Simulation summary

r²SCAN+rVV10 gives the CaF2 (111)/AlPO4 (0001) interface a minimum distance across the interface d_min of 1.69 Å.